DFT results

At the r2SCAN, of the electrons alone, at long wavelengths level, HfMo2O8 (P213) shows a n of 1.867 and a birefringence of 0.000.
According to r2SCAN, of the electrons alone, at long wavelengths, 2H-LiNbSe2 has a n of 3.569 and a birefringence of 1.223.
At the r2SCAN, of the electrons alone level, LuY2ScCl6 (Cm) shows a n of 2.558 and a birefringence of 0.788.
At the PBEsol, of the electrons alone, at long wavelengths level, InTiNbN4 (Ima2) shows a n of 3.433 and a birefringence of 0.115.
According to PBEsol, of the electrons alone, at long wavelengths, β-B2O3 has a n of 1.743 and a birefringence of 0.042. Experimentally, B2O3 (amorphous) has a refractive index of 1.459. Experimentally, B2O3 (hexagonal, P3121) has a size of the birefringence of 0.033.
At the r2SCAN, of the electrons alone, at long wavelengths level, Na3TeF (Pm-3m) shows a n of 1.922 and a birefringence of 0.000.
At the r2SCAN, of the electrons alone, at long wavelengths level, Cs2KAsO4 (Imm2) shows a n of 1.602 and a birefringence of 0.013.
According to r2SCAN, of the electrons alone, at long wavelengths, hexagonal elpasolite Cs2NaAlF6 (R-3m) has a n of 1.471 and a birefringence of 0.008.
At the r2SCAN, of the electrons alone, at long wavelengths level, ZnS2 (Pa-3) shows a n of 2.746 and a birefringence of 0.000.
According to r2SCAN, of the electrons alone, at long wavelengths, Pb4B5P5O24 (R3) has a n of 1.760 and a birefringence of 0.001.
At the r2SCAN, of the electrons alone, at long wavelengths level, SrAs2O6 (P-31m) shows a n of 1.808 and a birefringence of 0.156.
According to HSE06, of the electrons alone, at long wavelengths, Ca2Nb2O7 (Cc) has a n of 2.098 and a birefringence of 0.016. In the lab, Ca2Nb2O7 (P21) shows a refractive index of 2.17 (single crystal, greatest principal value).
According to r2SCAN, of the electrons alone, at long wavelengths, CsGaO2 (Fd-3m) has a n of 1.795 and a birefringence of 0.000.
At the r2SCAN, of the electrons alone, at long wavelengths level, CuAlP4 (P43) shows a n of 3.231 and a birefringence of 0.113.
At the r2SCAN, of the electrons alone, at long wavelengths level, Er3GaS6 (Cmc21) shows a n of 2.454 and a birefringence of 0.060.
According to r2SCAN, of the electrons alone, at long wavelengths, ramsdellite TiO2 has a n of 2.394 and a birefringence of 0.421. Experimentally, TiO2 (anatase, I41/amd) has a refractive index of 2.554 (at 589 nm). Experimentally, TiO2 (rutile, P42/mnm) has a size of the birefringence of 0.287 (visible).
At the r2SCAN, of the electrons alone, at long wavelengths level, Sr3TiNb2O10 (Cmcm) shows a n of 2.215 and a birefringence of 0.101.
At the r2SCAN, of the electrons alone, at long wavelengths level, Ca2NiTiO6 (C2/m) shows a n of 3.091 and a birefringence of 0.084.
At the r2SCAN, of the electrons alone, at long wavelengths level, CdHfF6 (R-3) shows a n of 1.457 and a birefringence of 0.011.
At the r2SCAN, of the electrons alone, at long wavelengths level, TlCuHfSe3 (Cmcm) shows a n of 3.231 and a birefringence of 0.478.
According to r2SCAN, of the electrons alone, at long wavelengths, La2TaON3 (I4mm) has a n of 2.887 and a birefringence of 0.309.
According to r2SCAN, of the electrons alone, at long wavelengths, Na2Sr(CO3)2 (R3) has a n of 1.552 and a birefringence of 0.163.
According to r2SCAN, of the electrons alone, at long wavelengths, CsLiWO4 (P63) has a n of 1.585 and a birefringence of 0.006.
According to r2SCAN, of the electrons alone, at long wavelengths, Li2TaSbO6 (P2/c) has a n of 1.957 and a birefringence of 0.176.
At the r2SCAN, of the electrons alone, at long wavelengths level, alpha-CaAlF5 shows a n of 1.399 and a birefringence of 0.005.
At the r2SCAN, of the electrons alone level, LiBF4 (Pmn21) shows a n of 1.366 and a birefringence of 0.005.
According to r2SCAN, of the electrons alone, at long wavelengths, BaHf2GeS6 (Pmc21) has a n of 2.554 and a birefringence of 0.447.
At the r2SCAN, of the electrons alone, at long wavelengths level, Tc5ZnGa3Si6 (P1) shows a n of 4.920 and a birefringence of 0.595.
According to r2SCAN, of the electrons alone, at long wavelengths, Na2O2 (P-62m) has a n of 1.537 and a birefringence of 0.162.
At the r2SCAN, of the electrons alone, at long wavelengths level, LaPS (Pnma) shows a n of 3.041 and a birefringence of 0.219.
At the r2SCAN, of the electrons alone, at long wavelengths level, CsTaO3 (R3m) shows a n of 2.110 and a birefringence of 0.134.
At the r2SCAN, of the electrons alone, at long wavelengths level, Cs2Y2W3O13 (P63/mmc) shows a n of 1.689 and a birefringence of 0.002.